Simulation summary

## wurtzite GaN [P63mc], Fe on Ga's site next to interstitial H, charge +1, spin 5/2, about C3v symmetry, nucleus: Ga with 4 N at 1.94 to 1.95 Å, 3.32 Å from the atom with the most spin, mean of 6 alike
r²SCAN on HSE06 geometries results
⁶⁹Ga quadrupolar coupling constant C$_Q$: 4.23 MHz
Voronoi atomic spin population ρ: 0.012 electrons